Calculated properties

bare TiN(100) slab, reaction Mn(EtCp)2 → C14H17Mn* + H* (by C-H scission, on the surface's metal atoms; Mn(EtCp)2 = bis(ethylcyclopentadienyl)manganese), in-plane cell area 1.16 nm² by optB88-vdW//r2SCAN+rVV10 (remark: r2SCAN+rVV10 missed its lab check on barriers; crowded by its periodic images; the adsorbed molecule has a nearly broken bond) → activation barrier from the adsorbed state -0.12 eV
amorphous HfO2 with 6.7 OH per nm², reaction acetone → C3H5O* + H* (as an enolate), 1.19 nm² cell by HSE06-D3(BJ)//r2SCAN+rVV10 (remark: r2SCAN+rVV10 missed its lab check on barriers; one patch of a glass that a learned potential made) → activation barrier from the adsorbed state 0.87 eV, saddle-point energy relative to the isolated reactants -0.22 eV